DFT results

Crystal	Case	Functional	Remark	Result
isolated slab with 6 metal-atom layers built from bulk P21/c ZrO2 in the (010) orientation	with 1 × (O added as a peroxide) on each face per 27 Å² cell	r2SCAN+rVV10	not checked against measurements	change from the bulk in the spacing between cation layers 1 and 2 (counted from the surface, mean of both faces) -8.5 %; change from the bulk in the spacing between cation layers 2 and 3 (counted from the surface, mean of both faces) 1.8 %; change from the bulk in the spacing between cation layers 3 and 4 (counted from the surface, mean of both faces) -0.6 %
freestanding (110)-oriented Hf0.5Zr0.5O2 thin film 8 cation layers thick, cut from the ferroelectric orthorhombic Pca2_1 phase	polar axis c, Hf and Zr in alternate planes, with 3 × (O added as a peroxide) on each face per 37 Å² cell	r2SCAN+rVV10	not checked against measurements	change from the bulk in the spacing between cation layers 1 and 2 (counted from the face with the higher vacuum level) 5.9 %; change from the bulk in the spacing between cation layers 2 and 3 (counted from the face with the higher vacuum level) -2.2 %; change from the bulk in the spacing between cation layers 3 and 4 (counted from the face with the higher vacuum level) 2.2 %; change from the bulk in the spacing between cation layers 4 and 5 (counted from the face with the higher vacuum level) -1.0 %; change from the bulk in the spacing between cation layers 5 and 6 (counted from the face with the higher vacuum level) 1.6 %; change from the bulk in the spacing between cation layers 6 and 7 (counted from the face with the higher vacuum level) -2.1 %
isolated slab with 6 metal-atom layers built from bulk P21/c HfO2 in the (100) orientation	at -3% biaxial strain, bare	r2SCAN+rVV10	this method missed its lab check	change from the bulk in the spacing between cation layers 1 and 2 (counted from the surface, mean of both faces) -1.6 %; change from the bulk in the spacing between cation layers 2 and 3 (counted from the surface, mean of both faces) 0.3 %; change from the bulk in the spacing between cation layers 3 and 4 (counted from the surface, mean of both faces) -0.2 %